With r2SCAN+rVV10, we obtain for the band of the rock of CH2 bonded to C and N (mixed with the rock of CH2 bonded to two C; bend of OH bonded to Si; the higher in wavenumber of 2 such; one mode per cell) at the reacting site after the step O-H* + SiMe3(NC4H8) → O-SiMe2(NC4H8)* + CH4 on amorphous SiO₂ with 4.1 OH/nm² (1.5 nm² surface cell) (remark: one small patch, and a learned potential made the glass; the product may have lower forms) a share of the named motion in the band of 38 %. Calculations on the band of the umbrella of CH3 bonded to N (mixed with the antisymmetric deformation of CH3 bonded to N; 2 modes per cell) at the reacting site after the step SiMe3(NMe2) → SiMe3* + NMe2* on bare hexagonal La2O3(0001) (1.2 nm² cell) with r2SCAN+rVV10 (remark: the product may have lower forms) yield a share of the named motion in the band of 71 %. With r2SCAN+rVV10, we obtain for the band of the bend of CH bonded to two C and W (the lower in wavenumber of 2 such; 2 modes per cell) at the reacting site after the step RuCp2 → Ru(C5H5)* + C5H5* on bare W(110) surface (1.1 nm² surface cell) (remark: the product may have lower forms) a share of the named motion in the band of 70 %. Calculations on the band of the rock of CH3 bonded to C (the 2nd highest in wavenumber of 3 such; one mode per cell) at the reacting site after the step AlMe2(OiPr) → AlMe(OiPr)* + Me* on bare Mo(110) surface (1.1 nm² surface cell) with r2SCAN+rVV10 (remark: the product may have lower forms) yield a share of the named motion in the band of 80 %.